ScInAlN$_3$ [No. 156] ((0001) plane strained biaxially by +2%) was studied in r2SCAN, where its energy relative to the unstrained cell equals 12.90 meV/atom and its mean in-plane stress, positive in tension equals 9.558 GPa.
Within PBEsol, Rb2SrCd2S4 [C2/m] (+1% biaxial strain in the (001) plane) is found to have an energy relative to the unstrained cell of 1.125 meV/atom and a mean in-plane stress, positive in tension of 0.637 GPa.
ordered ZnS$_{0.25}$Se$_{0.75}$ [No. 8] (under biaxial strain of -1.5% in the (001) plane, other dimensions fixed) was studied in r2SCAN, where its energy relative to the unstrained cell equals 4.980 meV/atom and its mean in-plane stress, positive in tension equals -2.510 GPa.
Within r2SCAN, AuSiAs [R3m] (+3% uniaxial strain along [11-20]) is found to have an energy relative to the unstrained cell of 6.122 meV/atom and a uniaxial stress, positive in tension of 2.811 GPa.